DFT results

| crystal | case | functional | remark | result |
|---|---|---|---|---|
| V_O with 2 added F near the a-Al2O3/a-InGaZnO4 interface | d_int = 0.7 Å (in a-InGaZnO4, from interface #2) | HISS | one site in one model; a lower structure may be missing; not checked against measurements | binding energy (positive if bound) relative to 2 free F atoms (charge +2 before and after) 7.50 eV; binding energy (positive if bound) relative to 2 free F atoms (Fermi level at the VBM of amorphous InGaZnO4) 7.50 eV; binding energy (positive if bound) relative to 2 free F atoms (Fermi level at mid-gap of amorphous InGaZnO4) 7.50 eV; binding energy (positive if bound) relative to 2 free F atoms (Fermi level at the CBM of amorphous InGaZnO4) 10.80 eV |
| O-vacancy defect with 2 added F near the interface of amorphous SiO2 on amorphous InGaZnO4, model 2 | d_int = 5.7 Å (in a-SiO2, from interface #2) | HISS | one site in one model; not checked against measurements | binding energy (positive if bound) relative to 2 free F atoms (charge 0 before and after) 12.02 eV; binding energy (positive if bound) relative to 2 free F atoms (Fermi level at the VBM of amorphous InGaZnO4) 5.87 eV; binding energy (positive if bound) relative to 2 free F atoms (Fermi level at mid-gap of amorphous InGaZnO4) 9.42 eV; binding energy (positive if bound) relative to 2 free F atoms (Fermi level at the CBM of amorphous InGaZnO4) 12.02 eV |
| V_O with 2 added F near the a-Al2O3/a-InGaZn4O7 interface | d_int = 0.7 Å (in a-Al2O3, from interface #1) | HISS | one site in one model; includes a wider rearrangement of the stack; a lower structure may be missing; not checked against measurements | binding energy (positive if bound) relative to 2 free F atoms (Fermi level at the VBM of amorphous InGaZn4O7) 3.12 eV; binding energy (positive if bound) relative to 2 free F atoms (Fermi level at mid-gap of amorphous InGaZn4O7) 6.51 eV; binding energy (positive if bound) relative to 2 free F atoms (Fermi level at the CBM of amorphous InGaZn4O7) 9.91 eV |